Calculated properties

Calculations on C on In's site at the In core of the 30° Shockley partial in InP (space group F-43m, #216) (Burgers vector 1/6⟨112⟩, line along ⟨110⟩, glide plane (111), core structure: glide set, with its core atoms paired along the line, one defect per 16.7 Å of line) with r²SCAN yield a nearest-neighbor distance of C in bulk, q = +1 of 1.99 Å and a net charge on the carbon atom from Löwdin population analysis, for the bulk defect with total charge +1 of -0.42 e.
Calculations on an O atom (bonded to 1 In and 2 Ga; 3.03 Å from the defect) at an O vacancy holding two H (charge 0; as two H on metals; the missing O was bonded to 2 In, 1 Ga and 1 Zn; nearest metals Zn at 1.7 Å, Ga at 2.0 Å, In at 2.8 Å, In at 2.8 Å and In at 3.2 Å) in a-In–Ga–Zn–O with cation ratio In:Ga:Zn = 3:2:1 with r²SCAN (remark: not checked against measurements; a learned potential made the glass; includes a lasting rearrangement of the glass; with the core hole its sign may differ) yield an initial-state O 1s core-level binding energy shift relative to the O average in the defect-free film of 0.21 eV and an initial-state O 1s core-level binding energy shift relative to the same atom in the defect-free structure of 0.13 eV.